First-principles data

## amorphous In-Ga-Zn-O (In:Ga:Zn = 2:1:3), O atom (of those within 4 Å) whose 1s level changes most at an O vacancy (charge +2)
r2SCAN with half a core hole results
remark: such values missed their lab check; a learned potential made the glass; some sites include a lasting rearrangement of the glass
centroid of the O K-edge absorption (over 528 to 548 eV, with 1 eV broadening, calibrated to ZnO's measured peak, mean over the 5 sites where it's bonded to 1 In, 1 Ga and 2 Zn): 538.84 eV
centroid of the O K-edge absorption (over 528 to 548 eV, with 1 eV broadening, calibrated to ZnO's measured peak, mean over the 7 sites where it's bonded to 1 In and 3 Zn): 538.56 eV
shift of the onset of the O K-edge absorption (relative to the same atom without the defect, mean over 30 sites): -0.19 eV
shift of the onset of the O K-edge absorption (relative to the same atom without the defect, lowest of 30 sites): -1.06 eV
shift of the onset of the O K-edge absorption (relative to the same atom without the defect, highest of 30 sites): 0.49 eV
scatter (1σ) of the shift of the onset of the O K-edge absorption (over 30 sites): 0.36 eV

## hafnium dioxide (HfO2) (Pca21, no. 29), Sr_Hf–N_O pair, charge +2, at a 3-fold site of O, C1 symmetry, local vibrational mode: the 2nd highest of 2, an asymmetric O-N-O stretch
HSE06 at r2SCAN's lattice results
remark: its lab check passed, but had no case like this
harmonic wavenumber: 1063 cm-1

## clean RuO2(110), ordered monolayer of the carboxylic acid C13H26O2 (R-COOH → RCOO* + H*, R = dodecyl, H* on a surface anion), molecules packed at 5.1 per nm², 2 to a cell
BEEF-vdW on rev-vdW-DF2 geometries results
remark: this kind of calculation missed its lab check; r2SCAN+rVV10's magnetism here may be an artefact; such changes were mostly too negative; not every molecule is bonded to the surface; protons moved, so the layer isn't quite the equation's product; without spin, though the layer may be magnetic
change in work function on coating: -1.20 eV

## MgZnO2 (Pmc21) with Cl on 1.56% of the O sites (6.6×10²⁰ cm⁻³), ordered alloy, periodic array of neutral dopants, site beside 2 Mg and 2 Zn, at the undoped r2SCAN lattice, site symmetry m, no spin-orbit coupling
DFT (r2SCAN) results
remark: not checked against measurements; another form is close in energy, and other methods may prefer it
Fermi level above the conduction band edge: 0.743 eV

## GaN with Si3N4 films on its polar faces, N atom (bonded to 2 Si at 1.63 to 1.65 Å with an angle of 117°; 2.7 Å from the defect's centre; 3.5 Å into the amorphous Si3N4 from the interface at the Ga face (0001) of GaN) at an N vacancy (charge -1; 5.1 Å into the amorphous Si3N4 from the interface at the Ga face (0001) of GaN) in a stack
HSE06 ΔSCF results
remark: atoms' shifts narrowly missed their lab check; one small model of the interface; includes a wider rearrangement of the stack; atoms move off their sites; a lower structure may be missing
core-level N 1s binding-energy shift (relative to the same atom without the defect): -2.19 eV

## hydroxylated α-cristobalite SiO2(101) (single silanols, 4.9 OH/nm²), reaction In-O-H* + ZrCl4 → In-O-ZrCl3* + HCl (next cycle's ligand exchange; following O-H* + InMe3 → O-InMe2* + CH4 and then O-InMe2* + H2O → O-InMe(OH)* + CH4 and then O-InMe(OH)* + H2O → O-In(OH)2* + CH4; the grafted In is bonded to one O and one OH of the surface), periodic cell with a 1.63 nm² cross section
RPBE//r2SCAN+rVV10 results
remark: not checked against measurements; the starting surface has a lower form
adsorption energy before reaction (negative if bound): -0.68 eV
reaction energy (from the separated reactants to the separated products): 0.15 eV
reaction energy (from the separated reactants to the separated products, at the best site found): 0.14 eV
reaction energy (from the separated reactants to the adsorbed products, before desorption): 0.37 eV
desorption energy of the gaseous product: -0.22 eV

## orthorhombic (Pca2_1) ZrO2(001) ferroelectric capacitor with Mo(110) electrodes at zero bias, 8 cation planes thick, bcc Mo strained to fit the film, abrupt single-domain model, polarization counted from cubic fluorite, with 1/2 O added and 1/2 H added for each outermost cation at its top interface, at the bottom electrode
RPBE on r2SCAN+rVV10 geometries results
remark: the same calculation in r2SCAN+rVV10 missed its lab check; includes any change in the interface's bonding
change in the electron barrier on polarization switching (pointing away from the electrode minus toward it): 0.03 eV

## gas-phase reaction [GaMe2(OAc)]2 → 2 GaMe2(OAc)
a collision-limit estimate on ωB97M(2)//PBE0-D3(BJ) results
remark: not checked against measurements
log10 of an upper bound on the high-pressure rate constant in s⁻¹ (200 °C): 10.8
log10 of an upper bound on the high-pressure rate constant in s⁻¹ (300 °C): 12.2

## Al(dmap)(CH3)2 adsorbed on Al/Cu-terminated η2-CuAl(001) (axes b < c < a), dmap: 1-dimethylamino-2-propoxide
rev-vdW-DF2 results
longest C-C bond length within the adsorbate: 1.54 Å
Al-O bond length within the adsorbate: 1.89 Å
C-O bond length within the adsorbate: 1.46 Å
longest C-N bond length within the adsorbate: 1.50 Å

## diffusive transport of carbon in the bulk of molybdenum
RPBE results
remark: the same calculation in r2SCAN missed its lab check
migration barrier of the interstitial C: 1.24 eV

## amorphous In-Ga-Zn-O (In:Ga:Zn = 1:2:1), metal with the most spin at an O vacancy (charge +1)
DFT (r2SCAN) results
remark: not checked against measurements; a learned potential made the glass; this method's Ga and In couplings were 30 to 70% too small in two measured radicals; the isotropic part lacks core polarization; such forms are almost never the stable ones; some sites aren't minima in HSE06
isotropic ⁶⁹Ga hyperfine coupling (mean over 25 sites where that is Ga): 2077 MHz
isotropic ⁶⁹Ga hyperfine coupling (lowest of 25 sites where that is Ga): 740 MHz
isotropic ⁶⁹Ga hyperfine coupling (highest of 25 sites where that is Ga): 3813 MHz
scatter (1σ) of the isotropic ⁶⁹Ga hyperfine coupling (over 25 sites where that is Ga): 948 MHz

## an extra Ta atom in organosilicate glass (SiCOH) with CH2 as a quarter of its bridges, mean over cells' lowest sites
PBEsol on r2SCAN geometries results
remark: not checked against measurements; the glass is a bond-switching model
transition level above valence band (+3/+2): 0.34 eV
transition level above valence band (+2/+1): 0.38 eV
transition level above valence band (+1/0): 2.70 eV

## an O vacancy with added N near the interface of amorphous SiO2 on amorphous InGaZnO4, 2.2 Å into the amorphous InGaZnO4 from interface 2
TASK results
remark: one site in one model; a metastable level in HSE06; the glass itself may hold the carrier; includes a wider rearrangement of the stack; an unsure charge correction; the same calculation in HSE06 missed its lab check
transition level above valence band of amorphous InGaZnO4 (+2/+1): 0.80 eV
transition level above valence band of amorphous InGaZnO4 (+1/0): 0.34 eV

## titania (TiO2) (P42/mnm, no. 136), rutile-type, (001)[010] shear, all other stress components relaxed
DFT (r2SCAN) results
stiffness of the softest long-wavelength acoustic wave (at 1.4% shear strain): 45.9 GPa

## hydroxylated α-Al2O3(0001) surface with 15.3 bridging OH groups per nm², band of the twist of CH2 bonded to two C (one mode per cell) at the reacting site after the step O-H* + Si(nPr)Cl3 → O-Si(nPr)Cl2* + HCl, lateral cell size 1.4 nm²
rev-vdW-DF2 results
remark: not checked against measurements; the product may have lower forms
infrared intensity (per cell, field normal to the surface): 0.0 km/mol

## amorphous In-Ga-Zn-O (In:Ga:Zn = 2:3:1), Ga atom (bonded to 5 O; 2.84 Å from the defect) at interstitial H (charge -1; as H on metal; nearest metals Ga at 1.5 Å, Ga at 2.4 Å, Ga at 2.8 Å, Ga at 3.1 Å and Ga at 3.3 Å)
DFT (r2SCAN) results
remark: such values missed their lab check; a learned potential made the glass; usually not the lowest form at this charge; includes a lasting rearrangement of the glass
quadrupole coupling C_Q of ⁷¹Ga: -22.8 MHz
field-gradient asymmetry η: 0.80

## H/Si0.5Ge0.5(100)-(2×1) with 1 H on every dimer atom, reaction Si-H* + ZrCp(NMe2)3 → Si-Zr(C5H5)(NMe2)2* + HNMe2 (ligand exchange on a hydrogen-ended surface), 1.22 nm² slab cell
r2SCAN+rVV10 results
remark: one random arrangement of the alloy
H-N distance at the transition state (a bond that the reaction forms): 1.36 Å
Zr-Si distance at the transition state (a bond that the reaction forms): 4.52 Å
Si-H distance at the transition state (a bond that the reaction breaks): 1.80 Å
Zr-N distance at the transition state (a bond that the reaction breaks): 2.20 Å
lower bound on the transition state's imaginary frequency: 977 cm-1

## clean Si(001)-2×1, strained by −3.0% in its plane, neutral Bi atom on Si's site, 2.22 nm² cell
r2SCAN+rVV10 results
remark: this method missed its lab check; may include the trapping of the dopant's carrier
segregation energy from the ninth atomic layer to the sixth atomic layer (negative if favourable): -0.13 eV

## gallium(III) nitride (GaN), N_i–B_Ga pair, charge 0, Cs symmetry, atom: the defect's N, with 1 N, 1 B and 1 Ga as neighbours
DFT (r2SCAN) results
on-site force constant (stiffest axis, with all other atoms held): 56.9 eV/Å²
on-site force constant (middle axis, with all other atoms held): 23.2 eV/Å²
on-site force constant (softest axis, with all other atoms held): 3.76 eV/Å²

## the transition state of the gas-phase ligand exchange MoOF4 + Al(C2H5)3 → MoO(C2H5)F3 + Al(C2H5)2F, singlet path, step 2 of 2
ωB97X-D3(BJ) results
Al-F distance (bond that the reaction forms): 1.71 Å
Al-F Mayer bond order (bond that the reaction forms): 0.80

## β-Ga2O3 (010), clean surface, reaction GaCl3* + CO(g) → GaCl3(CO)* at a top Ga atom (originally bonded to 3 O), lateral cell area of 1.37 nm²
RPBE//r2SCAN+rVV10 results
remark: not checked against measurements; a state may be metastable; the surface is metastable, as it has a lower form
reaction energy of the ligand's uptake: 0.47 eV

## gas-phase dissociative electron attachment e⁻ + NbCl4(OtBu) → NbCl4⁻ + OtBu
ωB97M-V//ωB97X-D3(BJ) results
remark: not checked against measurements
thermochemical threshold energy at 0 K: 0.65 eV

## amorphous Ta2O5 with a surface OH density of 4.7 nm⁻², adsorbed product of the step O-H* + Zr(NMe2)4 → O-Zr(NMe2)3* + HNMe2, areal coverage of 0.79 per square nanometer
r2SCAN on r2SCAN+rVV10 geometries results
remark: one small patch, and a learned potential made the glass; the surface is metastable, as it has a lower form; the product may have lower forms
shift of the vacuum level by the adsorbate (relative to the adsorbate-free surface): -0.41 eV

## C5H7O2* (acac) → CH3CCHC(CH3)O* + O* on mixed Al/Ru-terminated RuAl(110), acac: acetylacetonate
harmonic transition-state theory on rev-vdW-DF2 results
remark: this method missed its lab check on barriers
log10 of the forward rate constant in s⁻¹ (200 °C): 8.3
log10 of the forward rate constant in s⁻¹ (300 °C): 9.1
log10 of the forward rate constant in s⁻¹ (400 °C): 9.8
log10 of the backward rate constant in s⁻¹ (300 °C, per site at unit coverages): 3.7

## antiferrodistortive strontium titanium oxide, Nb_Ti–Al_Ti pair, charge 0, atom: Nb with 6 O at 1.96 to 1.99 Å, part of the defect
PBEsol ΔSCF on r2SCAN geometries results
remark: such values missed their lab check, which had only other elements
core-level Nb 3d binding-energy shift (relative to Nb on Ti's site at charge +1): 0.00 eV

## O-vacancy defect near the HfO2(100) (orthorhombic)/SiO2 (amorphous) interface, 0.3 Å into the orthorhombic HfO2 from interface 2, at a site bonded to 2 Hf + 1 Si, Fermi level at the VBM of orthorhombic HfO2, against O2 molecules
hybrid DFT (HSE06) results
remark: one site in one model; the defect moves or rebonds away from this site; not converged with the cell's size; not checked against measurements
formation energy (charge +2): -2.07 eV

## amorphous In-Ga-Zn oxide (In:Ga:Zn = 2:1:1), Zn atom (bonded to 5 O; 2.20 Å from the defect) at an O vacancy (charge 0; the missing O was bonded to 2 In, 1 Ga and 1 Zn; nearest metals Ga at 2.2 Å, Zn at 2.2 Å, In at 2.3 Å, In at 2.6 Å and In at 3.0 Å)
HSE06 on r2SCAN geometries results
remark: such values missed their lab check; a learned potential made the glass; includes a lasting rearrangement of the glass
quadrupole coupling C_Q of ⁶⁷Zn: 26.0 MHz

## 4H-carborundum, V_C–Ge_Si pair, hexagonal Si site plus cubic (k) C site, M(q = +1) = 1 μ_B, M(q = 0) = 0 μ_B
HISS + one-dimensional multiphonon theory with HSE06 coupling results
remark: a lower electronic state was found; from an extrapolated curve; other routes probably dominate; such values missed their lab check badly, and real capture can be far faster
direct multiphonon capture cross-section at 300 K (electron capture at charge +1): 7.1e-18 cm²

## tungsten(IV) selenide (WSe2), struck W lattice atom, 2H polytype, 6-fold Se-coordinated, 150-atom supercell at 0 K, r2SCAN+rVV10 lattice constants, recoil ~3° off a bond axis, pointing away from that neighbour, 42° from the nearest bond direction, 47° from the c axis, impact parameter 1.4 Å to the Se atom 3.9 Å ahead
r2SCAN molecular dynamics results
farthest excursion of the struck atom (after a recoil of 24.8 eV): 3.66 Å

## calcium and titanium co-doped GaN, hexagonal BN-like polymorph with planarity enforced, 8.33% and 8.33% of cation sites respectively, ε_xx = ε_yy = -2% referred to the wurtzite phase's (0001) plane, one SQS realization, Ga40Ca4Ti4N48
DFT (r2SCAN) results
remark: not checked against measurements
energy relative to the wurtzite film: 556.0 meV per formula unit

## zinc-blende GaAs (F-43m), interstitial W, charge +1, spin 1/2, about C3v symmetry, nucleus: As with 4 Ga at 2.48 to 2.59 Å and 1 W at 2.78 Å, 2.78 Å from the atom with the most spin, mean of 3 alike
hybrid DFT (HSE06) results
remark: the isotropic part lacks core polarization; in a test radical the isotropic part was over 25% off the all-electron value
isotropic ⁷⁵As hyperfine coupling a: 4.76 MHz
axial ⁷⁵As hyperfine coupling b (A∥ = a + 2b): 20.8 MHz

## SiO2 on Si3N4, N atom (bonded to 3 Si at 1.70 to 1.76 Å; 2.9 Å from the defect's centre; 6.2 Å into the amorphous Si3N4 from the other interface) at an N vacancy (charge 0; spin moment 1 μB; 6.2 Å into the amorphous Si3N4 from the interface) in a stack
PBEsol ΔSCF on HSE06 geometries results
remark: atoms' shifts narrowly missed their lab check; one small model of the interface; the mean of any spin-split line
core-level N 1s binding-energy shift (relative to the mean line inside the amorphous Si3N4 without the defect): -0.10 eV